Calculated properties

compound  space group  functional  result
orthorhombic NaSbSCl2  Cmcm  DFT-r2SCAN  crystal density 2.61 g/cc; decomposition energy (negative if stable) 86 meV/atom; cohesive energy per atom 2.97 eV/atom
SrCaH2Br2  P4mm  DFT-r2SCAN  crystal density 3.87 g/cc; cohesive energy per atom 3.42 eV/atom
rhombohedral La2(N2)(CN2)  R-3m  r²SCAN+rVV10  crystal density 4.96 g/cc; decomposition energy (negative if stable) 139 meV/atom; cohesive energy per atom 6.03 eV/atom
monoclinic PbGe2Se3  Cc  r²SCAN+rVV10  crystal density 6.35 g/cc; cohesive energy per atom 3.57 eV/atom
GaGe3Si6  I-4m2  DFT-PBEsol  crystal density 3.59 g/cc; DOS(E_F) 0.12 per eV per atom
tetragonal RaAuH2  I4/mcm  r²SCAN+rVV10  crystal density 9.54 g/cc; decomposition energy (negative if stable) 53 meV/atom; cohesive energy per atom 2.96 eV/atom; DOS(E_F) 0.29 per eV per atom
tetragonal Cs2TeI4  P4/mmm  r²SCAN+rVV10  crystal density 4.19 g/cc; decomposition energy (negative if stable) 53 meV/atom; cohesive energy per atom 2.49 eV/atom
Be2ZrN2  P63/mmc  r²SCAN+rVV10  crystal density 5.32 g/cc; cohesive energy per atom 5.98 eV/atom
rhombohedral LiSbF6  R-3  r²SCAN+rVV10  crystal density 4.18 g/cc; decomposition energy (negative if stable) -149 meV/atom; cohesive energy per atom 3.99 eV/atom
tetragonal Ba2TaO3N  I4mm  r²SCAN+rVV10  crystal density 7.59 g/cc; cohesive energy per atom 6.47 eV/atom
cubic CsRb2LuF6  Fm-3m  DFT-r2SCAN  crystal density 4.21 g/cc; decomposition energy (negative if stable) 105 meV/atom; cohesive energy per atom 4.63 eV/atom
tetragonal YOBr  P4/nmm  r²SCAN+rVV10  crystal density 5.08 g/cc; decomposition energy (negative if stable) -109 meV/atom; cohesive energy per atom 6.16 eV/atom
rhombohedral ordered Rb0.5Na0.5Br  R-3m  DFT-r2SCAN  crystal density 3.35 g/cc; decomposition energy (negative if stable) 29 meV/atom; cohesive energy per atom 2.99 eV/atom
K5Li5Sb2  P3m1  DFT-r2SCAN  crystal density 1.63 g/cc; decomposition energy (negative if stable) 38 meV/atom; cohesive energy per atom 1.88 eV/atom; DOS(E_F) 0.31 per eV per atom
Cs2TlBi  Fm-3m  r²SCAN+rVV10  crystal density 6.27 g/cc; decomposition energy (negative if stable) 227 meV/atom; cohesive energy per atom 1.84 eV/atom
LiAl(CN2)2  C2/m  r²SCAN+rVV10  crystal density 2.45 g/cc; decomposition energy (negative if stable) 33 meV/atom; cohesive energy per atom 5.66 eV/atom
tetragonal Ca6Tl5F2  I4/mmm  DFT-PBE  crystal density 6.34 g/cc; decomposition energy (negative if stable) 24 meV/atom; cohesive energy per atom 3.06 eV/atom; DOS(E_F) 0.46 per eV per atom
EuS2  P21/c  DFT-r2SCAN  crystal density 5.44 g/cc; decomposition energy (negative if stable) 38 meV/atom; cohesive energy per atom 4.36 eV/atom; DOS(E_F) 1.10 per eV per atom
tetragonal BaSrPd2H4  P4/mmm  DFT-r2SCAN  crystal density 6.33 g/cc; decomposition energy (negative if stable) 39 meV/atom; cohesive energy per atom 3.24 eV/atom; DOS(E_F) 0.21 per eV per atom
orthorhombic K2CrAs  Cmcm  r²SCAN+rVV10  crystal density 2.88 g/cc; decomposition energy (negative if stable) 110 meV/atom; cohesive energy per atom 2.44 eV/atom
orthorhombic Be2ThB2O7  Pnma  DFT-r2SCAN  crystal density 6.35 g/cc; decomposition energy (negative if stable) 28 meV/atom; cohesive energy per atom 6.91 eV/atom
orthorhombic NaMgAlF6  Imma  DFT-r2SCAN  crystal density 2.56 g/cc; decomposition energy (negative if stable) 36 meV/atom; cohesive energy per atom 4.95 eV/atom
LaB2C4  Cmmm  DFT-r2SCAN  crystal density 4.30 g/cc; decomposition energy (negative if stable) 55 meV/atom; cohesive energy per atom 6.99 eV/atom; DOS(E_F) 0.15 per eV per atom
tetragonal HgZnGeSe4  I-4  r²SCAN+rVV10  crystal density 6.00 g/cc; cohesive energy per atom 2.90 eV/atom